At the r2SCAN+rVV10 level, the reaction Si-CH3 + H2S → Si-SH + CH4 of one molecule with one Si-CH3 bond in hydrogenated amorphous silicon carbide (SiC:H) with 42% H (modelled as Si40C44H60) (at one 1.89 Å bond picked as typical, with the attacked Si bonded to 4 C, and the leaving C to 3 H and 1 Si at angles of 111°, 111° and 112° to the bond, in the product) (remark: the glass is a bond-switching model) shows a Si···S separation of the attacked centre and the guest molecule's S of 2.18 Å.